Calculated properties

PBE run on Br6Cu2Mn, 2D sheet finished: ionization energy = 6.03 eV
PBEsol run on MoSTe, 2D sheet, +2% uniaxial strain along a shortest lattice vector, other dimensions held (remark: doubtful) finished: ionization energy = 5.75 eV
PBEsol run on nickel iodide, 2D sheet (remark: not the ground state) finished: ionization energy = 5.03 eV
PBE run on BiNbS2Se2, 2D sheet, +4.5% biaxial strain in its plane (remark: doubtful) finished: ionization energy = 6.01 eV
r2SCAN run on zirconium diselenide, 2D sheet finished: ionization energy = 6.01 eV
PBE run on BiInSe3, 2D sheet, -0.8% biaxial strain in its plane (remark: doubtful) finished: ionization energy = 6.09 eV
PBEsol run on GeSb2SeTe3, 2D sheet, +2% uniaxial strain along a shortest lattice vector, other dimensions held (remark: doubtful) finished: ionization energy = 5.84 eV
HSE06 run on tin diselenide, 2D sheet finished: ionization energy = 6.50 eV
MS2 run on HfSTe, 2D sheet, +1% biaxial strain in its plane finished: ionization energy = 4.74 eV
PBEsol run on CaCl4Zn, 2D sheet finished: ionization energy = 7.91 eV
PBE run on tungsten diselenide, 2D sheet, on the lattice of WS2 finished: ionization energy = 4.89 eV
PBE run on CdHgI4, 2D sheet finished: ionization energy = 6.27 eV
r2SCAN run on PtSSe5Sn2, 2D sheet, +4.5% biaxial strain in its plane (remark: doubtful) finished: ionization energy = 6.36 eV
r2SCAN run on VReS4, sheet, +3% uniaxial strain along a shortest lattice vector finished: ionization energy = 5.75 eV
HSE06 run on MoSSe, 2D sheet, +3.6% uniaxial strain along a shortest lattice vector (remark: doubtful) finished: ionization energy = 5.67 eV
PBE0@PBE run on SrPbPBr, sheet (remark: doubtful) finished: ionization energy = 6.83 eV
LDA run on W2SSe3, sheet (remark: doubtful) finished: ionization energy = 5.68 eV
PBE run on AuHO2, 2D sheet, +1.5% uniaxial strain along a shortest lattice vector, other dimensions held (remark: doubtful) finished: ionization energy = 6.36 eV
LAK run on MoO6W, 2D sheet, -3% biaxial strain in its plane (remark: doubtful) finished: ionization energy = 8.07 eV
HSE06@PBE run on In3SSeTe, 2D sheet finished: ionization energy = 6.23 eV
MS2 run on Cl2P2TiZr, 2D sheet (remark: doubtful) finished: ionization energy = 6.67 eV
HSE03 run on TiPtS3Se, sheet (remark: doubtful) finished: ionization energy = 6.40 eV
PBE0@PBE run on gallium(II) sulfide, 2D sheet, +6% uniaxial strain in its plane, at right angles to a shortest lattice vector finished: ionization energy = 7.01 eV
r2SCAN run on SnSSe, sheet (remark: doubtful) finished: ionization energy = 6.16 eV
PBEsol run on HfSnSiGeTe8, sheet finished: ionization energy = 4.57 eV
PW91 run on GeBiSbTe4, sheet finished: ionization energy = 5.13 eV
PW91 run on tungsten ditelluride, 2D sheet, -1.6% uniaxial strain in its plane, at right angles to a shortest lattice vector finished: ionization energy = 4.74 eV
LDA run on MoS2SeTeW, 2D sheet, +1.6% uniaxial strain along a shortest lattice vector (remark: doubtful) finished: ionization energy = 6.12 eV
PBE run on aluminum oxychloride, 2D sheet, on the lattice of FeOCl finished: ionization energy = 7.98 eV
LDA run on BiSb3Se6, 2D sheet finished: ionization energy = 5.65 eV
HSE06@PBE run on In2SeTe, 2D sheet (remark: doubtful) finished: ionization energy = 5.76 eV
PBE+D4 run on AlN2P, 2D sheet, -0.8% biaxial strain in its plane finished: ionization energy = 6.01 eV